| Compound | Space group | Case | Functional | Remark | Bulk modulus [GPa] |
|---|---|---|---|---|---|
| tetragonal Ag₂NiSn | P4/nmm | - | PBEsol | - | 119 |
| tetragonal Cu₆PNbS₈ | P4̄m2 | - | SevenNet-l3i5 (machine-learned potential) | - | 29 |
| rhombohedral YIn₃AlN₅ | R3m | - | SevenNet-0 (machine-learned potential) | - | 118 |
| BaCuO6I | P-31m | - | SevenNet-l3i5 (machine-learned potential) | - | 61 |
| cubic perovskite BaMoO3 | Pm-3m | - | HSE12 | - | 209 |
| NbTiMoCo | P4mm | - | PET-OMat-S (machine-learned potential) | - | 176 |
| tetragonal Fe₃Pt₁₂Al | P4/mmm | - | PET-OMat-S (machine-learned potential) | not the ground state | 207 |
| tetragonal Y₂Zn₂Cd | P4/mbm | fixed Y₂Zn₂In cell | PET-OMAD-S (machine-learned potential) | - | 63 |
| CdHfN2 | P3m1 | - | r2SCAN | - | 181 |
| rhombohedral NaMg₂Zn₂Bi₃ | R3̄m | - | PET-MAD-S 1.6 (machine-learned potential) | - | 27 |
| rhombohedral SbBPAs | R3m | - | PET-OMAD-S (machine-learned potential) | - | 66 |
| tetragonal Na₂ZnCdAs₂ | P4̄m2 | - | PET-OMat-S (machine-learned potential) | - | 32 |